Task: estimate the r2SCAN meta-GGA result for tetragonal Ta3Si2 in P4/mbm.
Answer: bandwidth of hyperbolic dispersion 0.00 eV, metric chroma (C*) 6, CIE L* 79, a* (redness/greenness) -1, b* color value (+ yellow, − blue) 6 and smallest principal value of ħω_p 2.98 eV

Task: estimate the r2SCAN meta-GGA result for orthorhombic MoPt2 in Immm.
Answer: bandwidth of hyperbolic dispersion 0.02 eV, metric chroma (C*) 3, CIE L* 83, a* (redness/greenness) 1, b* color value (+ yellow, − blue) -3 and smallest principal value of ħω_p 4.39 eV

Q: What does r2SCAN meta-GGA give for hexagonal Sc2WAlC2 in P63/mmc?
A: The bandwidth of hyperbolic dispersion is 0.00 eV, the metric chroma (C*) is 5, the CIE L* is 75, the a* (redness/greenness) is 3, the b* color value (+ yellow, − blue) is 4 and the smallest principal value of ħω_p is 1.69 eV.

Task: estimate the r2SCAN meta-GGA result for D022 TaAl3 in I4/mmm.
Answer: bandwidth of hyperbolic dispersion 0.00 eV, metric chroma (C*) 3, CIE L* 78, a* (redness/greenness) 1, b* color value (+ yellow, − blue) -3 and smallest principal value of ħω_p 1.93 eV

Q: What does r2SCAN+rVV10 give for orthorhombic Y3Sn5Bi2 in Cmmm?
A: The bandwidth of hyperbolic dispersion is 0.00 eV, the metric chroma (C*) is 1, the CIE L* is 84, the a* (redness/greenness) is 1, the b* color value (+ yellow, − blue) is 0.00 and the smallest principal value of ħω_p is 2.76 eV.

Q: What does r2SCAN meta-GGA give for Y4PdTe4 in P-43m?
A: The bandwidth of hyperbolic dispersion is 0.00 eV, the metric chroma (C*) is 25, the CIE L* is 51, the a* (redness/greenness) is 25, the b* color value (+ yellow, − blue) is 1 and the smallest principal value of ħω_p is 4.78 eV.

Task: estimate the r2SCAN meta-GGA result for tetragonal LiMgHg in I4mm.
Answer: bandwidth of hyperbolic dispersion 0.00 eV, metric chroma (C*) 4, CIE L* 87, a* (redness/greenness) 2, b* color value (+ yellow, − blue) -3 and smallest principal value of ħω_p 5.83 eV

Task: estimate the r2SCAN meta-GGA result for L12 NbZn3.
Answer: bandwidth of hyperbolic dispersion 0.00 eV, metric chroma (C*) 6, CIE L* 67, a* (redness/greenness) 3, b* color value (+ yellow, − blue) -5 and smallest principal value of ħω_p 4.61 eV

Q: What does r2SCAN meta-GGA give for tetragonal OsO2Cl in P4/mmm?
A: The bandwidth of hyperbolic dispersion is 0.00 eV, the metric chroma (C*) is 26, the CIE L* is 94, the a* (redness/greenness) is -3, the b* color value (+ yellow, − blue) is 26 and the smallest principal value of ħω_p is 3.92 eV.

Task: estimate the r2SCAN meta-GGA result for tetragonal TaMo4 in I4/mmm.
Answer: bandwidth of hyperbolic dispersion 0.00 eV, metric chroma (C*) 2, CIE L* 82, a* (redness/greenness) 0.00, b* color value (+ yellow, − blue) 1 and smallest principal value of ħω_p 6.20 eV

Q: What does r2SCAN+rVV10 give for B2 HgTe?
A: The bandwidth of hyperbolic dispersion is 0.00 eV, the metric chroma (C*) is 9, the CIE L* is 80, the a* (redness/greenness) is -9, the b* color value (+ yellow, − blue) is 3 and the smallest principal value of ħω_p is 7.71 eV.

Task: estimate the r2SCAN+rVV10 result for BaSi3 in P63/mmc.
Answer: bandwidth of hyperbolic dispersion 0.88 eV, metric chroma (C*) 5, CIE L* 77, a* (redness/greenness) -4, b* color value (+ yellow, − blue) 4 and smallest principal value of ħω_p 2.82 eV

Q: What does r2SCAN meta-GGA give for AcSbTe2 in Amm2?
A: The bandwidth of hyperbolic dispersion is 2.22 eV, the metric chroma (C*) is 28, the CIE L* is 79, the a* (redness/greenness) is -2, the b* color value (+ yellow, − blue) is 28 and the smallest principal value of ħω_p is 0.23 eV.

Task: estimate the r2SCAN meta-GGA result for tetragonal BaPt2Ge2 in P4/nmm.
Answer: bandwidth of hyperbolic dispersion 0.00 eV, metric chroma (C*) 11, CIE L* 79, a* (redness/greenness) 0.00, b* color value (+ yellow, − blue) 11 and smallest principal value of ħω_p 2.76 eV

Task: estimate the r2SCAN meta-GGA result for cubic TiIrSn in F-43m.
Answer: bandwidth of hyperbolic dispersion 0.00 eV, metric chroma (C*) 8, CIE L* 80, a* (redness/greenness) -4, b* color value (+ yellow, − blue) 6 and smallest principal value of ħω_p 3.06 eV

Q: What does r2SCAN meta-GGA give for CaCdSn in P-62m?
A: The bandwidth of hyperbolic dispersion is 0.00 eV, the metric chroma (C*) is 3, the CIE L* is 82, the a* (redness/greenness) is 1, the b* color value (+ yellow, − blue) is 3 and the flat-surface absorptance averaged over the solar spectrum is 43 %.

Q: What does r2SCAN meta-GGA give for tetragonal BaCu8As4 in I4/m?
A: The bandwidth of hyperbolic dispersion is 0.00 eV, the metric chroma (C*) is 2, the CIE L* is 72, the a* (redness/greenness) is -2, the b* color value (+ yellow, − blue) is -1 and the smallest principal value of ħω_p is 2.47 eV.

Task: estimate the r2SCAN meta-GGA result for trigonal NbTeSe in P3m1.
Answer: bandwidth of hyperbolic dispersion 0.05 eV, metric chroma (C*) 6, CIE L* 64, a* (redness/greenness) 6, b* color value (+ yellow, − blue) 2 and smallest principal value of ħω_p 0.68 eV

Q: What does r2SCAN meta-GGA give for L12 TiPd3?
A: The bandwidth of hyperbolic dispersion is 0.00 eV, the metric chroma (C*) is 10, the CIE L* is 86, the a* (redness/greenness) is -1, the b* color value (+ yellow, − blue) is 10 and the smallest principal value of ħω_p is 2.67 eV.

Task: estimate the r2SCAN meta-GGA result for monoclinic Th2SeS2 in C2/m.
Answer: bandwidth of hyperbolic dispersion 0.00 eV, metric chroma (C*) 16, CIE L* 43, a* (redness/greenness) 10, b* color value (+ yellow, − blue) -13 and smallest principal value of ħω_p 2.41 eV

Task: estimate the r2SCAN meta-GGA result for monoclinic AlReO4 in C2/m.
Answer: bandwidth of hyperbolic dispersion 0.25 eV, metric chroma (C*) 20, CIE L* 48, a* (redness/greenness) 17, b* color value (+ yellow, − blue) -10 and flat-surface absorptance averaged over the solar spectrum 76 %

Task: estimate the r2SCAN+rVV10 result for tetragonal Th2SbAsN2 in P-4m2.
Answer: bandwidth of hyperbolic dispersion 1.79 eV, metric chroma (C*) 26, CIE L* 74, a* (redness/greenness) 12, b* color value (+ yellow, − blue) 23 and smallest principal value of ħω_p 1.11 eV

Task: estimate the r2SCAN meta-GGA result for V2Pd in Fmmm.
Answer: bandwidth of hyperbolic dispersion 0.00 eV, metric chroma (C*) 1, CIE L* 82, a* (redness/greenness) 1, b* color value (+ yellow, − blue) 1 and smallest principal value of ħω_p 4.60 eV

Task: estimate the r2SCAN meta-GGA result for Ti5Al2C3 MAX phase.
Answer: bandwidth of hyperbolic dispersion 0.00 eV, metric chroma (C*) 2, CIE L* 73, a* (redness/greenness) 2, b* color value (+ yellow, − blue) -2 and smallest principal value of ħω_p 1.57 eV

Task: estimate the r2SCAN meta-GGA result for cubic PtTlPb in F-43m.
Answer: bandwidth of hyperbolic dispersion 0.00 eV, metric chroma (C*) 9, CIE L* 91, a* (redness/greenness) -3, b* color value (+ yellow, − blue) 9 and smallest principal value of ħω_p 6.35 eV

Q: What does r2SCAN+rVV10 give for trigonal Hf3TiN2Cl4 in P3m1?
A: The bandwidth of hyperbolic dispersion is 1.20 eV, the metric chroma (C*) is 10, the CIE L* is 71, the a* (redness/greenness) is -2, the b* color value (+ yellow, − blue) is 10 and the smallest principal value of ħω_p is 0.34 eV.

Q: What does r2SCAN meta-GGA give for trigonal Pt3Bi4Te2 in P31m?
A: The bandwidth of hyperbolic dispersion is 0.00 eV, the metric chroma (C*) is 3, the CIE L* is 81, the a* (redness/greenness) is -1, the b* color value (+ yellow, − blue) is -3 and the smallest principal value of ħω_p is 4.40 eV.

Q: What does r2SCAN meta-GGA give for Mg3Pt3Ge2Sb in Imm2?
A: The bandwidth of hyperbolic dispersion is 0.00 eV, the metric chroma (C*) is 51, the CIE L* is 86, the a* (redness/greenness) is -3, the b* color value (+ yellow, − blue) is 51 and the smallest principal value of ħω_p is 5.15 eV.

Task: estimate the r2SCAN meta-GGA result for rhombohedral Li15Cu8Si8 in R3m.
Answer: bandwidth of hyperbolic dispersion 0.00 eV, metric chroma (C*) 24, CIE L* 63, a* (redness/greenness) 21, b* color value (+ yellow, − blue) 12 and smallest principal value of ħω_p 4.43 eV

Q: What does r2SCAN meta-GGA give for orthorhombic LiNiAs in Pnma?
A: The bandwidth of hyperbolic dispersion is 0.00 eV, the metric chroma (C*) is 8, the CIE L* is 78, the a* (redness/greenness) is 1, the b* color value (+ yellow, − blue) is 8 and the smallest principal value of ħω_p is 2.73 eV.

Q: What does r2SCAN meta-GGA give for orthorhombic NiHgIn4 in Cmmm?
A: The bandwidth of hyperbolic dispersion is 0.07 eV, the metric chroma (C*) is 2, the CIE L* is 86, the a* (redness/greenness) is 2, the b* color value (+ yellow, − blue) is 0.00 and the smallest principal value of ħω_p is 3.07 eV.

Task: estimate the r2SCAN meta-GGA result for cubic CuGaAl in F-43m.
Answer: bandwidth of hyperbolic dispersion 0.00 eV, metric chroma (C*) 24, CIE L* 72, a* (redness/greenness) 5, b* color value (+ yellow, − blue) -24 and smallest principal value of ħω_p 8.41 eV